Computed values

When the reaction HfCp(NMe2)3 → C11H22HfN3* + H* (by C-H scission; HfCp(NMe2)3 = (cyclopentadienyl)tris(dimethylamido)hafnium) at a full inhibitor layer of acetic acid (bound by AcOH → C2H3O2* + ½ H2; 7.4 per nm²), less one molecule per cell, on W (110), bare (lateral cell area 1.48 nm², under 10 Pa of gas) is calculated with transition-state theory on r²SCAN+rVV10 (remark: not checked against measurements; a product has no bond to the surface, and might desorb; with estimated vibrations), the log10 of the reverse rate constant in s⁻¹ (250 °C) is -1.1.

When the reaction Mo(PhEt)2 → C16H19Mo* + H* (by C-H scission, on the surface's metal atoms; Mo(PhEt)2 = bis(ethylbenzene)molybdenum) at a full inhibitor layer of 3-hexyne (bound by hexyne → C6H9* + ½ H2; 2.8 per nm²), less one molecule per cell, on pristine TiN(100) (lateral cell area 1.78 nm², under 10 Pa of gas) is calculated with transition-state theory on rev-vdW-DF2//r²SCAN+rVV10 (remark: not checked against measurements; a spectator ligand has slipped on or left its metal; an unconfirmed saddle; with estimated vibrations), the log10 of the reverse rate constant in s⁻¹ (250 °C) is 11.7.

We ran transition-state theory on ωB97M-V//r²SCAN+rVV10 on the reaction O-H* + RuCpEt(CO)2 → O-RuEt(CO)2* + CpH (RuCpEt(CO)2 = dicarbonyl(cyclopentadienyl)(ethyl)ruthenium) on amorphous Al₂O₃ with 7.2 OH/nm² (lateral cell area 1.11 nm², under 10 Pa of gas) (remark: r2SCAN+rVV10 missed its lab check on sticking probabilities; a higher saddle may lie on the way; one patch of a glass that a learned potential made; the slab has a lower form) and found that its log10 of the reverse rate constant in s⁻¹ (250 °C) is 5.9 and its log10 of the reaction probability per collision (250 °C) is -11.9.

When the reaction O-H* + HfCl4 → O-HfCl3* + HCl at a full inhibitor layer of bis(dimethylamino)dimethylsilane (bound by SiMe2(NMe2)2 + H* → SiC4H12N* + C2H7N; 1.7 per nm²) on amorphous HfO2 with 6.7 OH per nm² (1.19 nm² cell, gas at 10 Pa) is calculated with transition-state theory on HSE06-D3(BJ)//r²SCAN+rVV10 (remark: not checked against measurements; one patch of a glass that a learned potential made; other bonds change too; with estimated vibrations), the log10 of the reverse rate constant in s⁻¹ (250 °C) is -4.2, the Arrhenius activation energy of desorption of the gaseous product (250 °C) is 0.33 eV and the log10 of the rate constant of desorption of the gaseous product in s⁻¹ (250 °C) is 11.1.

When the reaction AlH3(NMe3) → AlH2(NMe3)* + H* (AlH3(NMe3) = trihydrido(trimethylamine)aluminium) at a full inhibitor layer of aniline (bound by aniline → C6H6N* + ½ H2; 1.9 per nm²) on Ru (0001), bare (lateral cell area 1.57 nm², under 10 Pa of gas) is calculated with transition-state theory on r²SCAN+rVV10 (remark: not checked against measurements; no path to this product was searched; with estimated vibrations), the log10 of the reverse rate constant in s⁻¹ (250 °C) is 12.7.

We ran transition-state theory on r²SCAN+rVV10 on the reaction O-H* + MoF6 → O-MoF5* + HF on β-Si₃N₄(0001) with mixed OH/NH termination (6.0 and 6.0 groups per nm², respectively) (lateral cell area 1.50 nm², under 10 Pa of gas) (remark: this method missed its lab check on sticking probabilities; the slab has a lower form) and found that its log10 of the reverse rate constant in s⁻¹ (250 °C) is 5.3 and its log10 of the reaction probability per collision (250 °C) is -7.3.

When the reaction [O]* + MoCl5 → Cl* + [O]MoCl4 at a full inhibitor layer of butanoic acid (bound by nPrCOOH → C4H7O* + O* + ½ H2; 3.9 per nm²) on Mo (110), bare (lateral cell area 1.54 nm², under 10 Pa of gas) is calculated with transition-state theory on r²SCAN+rVV10 (remark: not checked against measurements; with estimated vibrations), the log10 of the reverse rate constant in s⁻¹ (400 °C) is 7.0, the Arrhenius activation energy of desorption of the gaseous product (400 °C) is 1.45 eV, the log10 of the prefactor of desorption of the gaseous product in s⁻¹ (400 °C) is 17.7, the log10 of the rate constant of desorption of the gaseous product in s⁻¹ (400 °C) is 6.9 and the log10 of the reaction probability per collision (400 °C) is -1.5.

We ran transition-state theory on r²SCAN+rVV10 on the reaction O-H* + SiHCl3 → O-SiHCl2* + HCl on amorphous SiO₂ with 4.1 OH/nm² (lateral cell area 1.45 nm², under 10 Pa of gas) (remark: this method missed its lab check on sticking probabilities; one patch of a glass that a learned potential made; the reference surface relaxed to a lower form; the slab has a lower form) and found that its log10 of the reverse rate constant in s⁻¹ (250 °C) is 2.2 and its log10 of the reaction probability per collision (250 °C) is -7.6.

When the reaction HfCp(NMe2)3 → C11H22HfN3* + H* (by C-H scission; HfCp(NMe2)3 = (cyclopentadienyl)tris(dimethylamido)hafnium) at a full inhibitor layer of pyrrole (bound by pyrrole → C4H4N* + ½ H2; 4.0 per nm²) on Cu (111), bare (lateral cell area 1.48 nm², under 10 Pa of gas) is calculated with transition-state theory on optB88-vdW//r²SCAN+rVV10 (remark: not checked against measurements; a product has no bond to the surface, and might desorb; an unconfirmed saddle; the inhibitors move aside, over an unknown barrier; with estimated vibrations), the log10 of the reverse rate constant in s⁻¹ (250 °C) is 6.3.